At the r2SCAN level, CaAu2O4 (I41/a) shows a κ$_{lat}$ along the a axis at room temperature from the phonon Boltzmann equation in r2SCAN of 10.98 W m-1 K-1, a κ$_{ph}$(300 K) parallel to b from the Peierls–Boltzmann equation at the r²SCAN level of 10.98 W m-1 K-1, a lattice thermal conductivity along the c axis at room temperature (BTE, r2SCAN) of 11.99 W m-1 K-1, a mean free path above which phonons carry half of the heat at room temperature (Boltzmann transport, r²SCAN) of 70.4 nm, an isotropic average of the lattice thermal conductivity tensor at room temperature without isotopic disorder (phonon Boltzmann equation, r2SCAN meta-GGA) of 11.35 W m-1 K-1 and a four-phonon scattering fraction for heat-carrying modes at room temperature from the Boltzmann transport equation with r2SCAN of 4.0 %.
According to r2SCAN, under hydrostatic pressure, chalcopyrite copper aluminium ditelluride has a bulk modulus from hydrostatic compression of 56 GPa.
According to r2SCAN, Hf2TaInC2 (P63/mmc) has an atomic volume of 15.2 A^3/atom.
According to HSE06, Zn3Te2Se (Cc) has a computed direct band gap of 2.22 eV.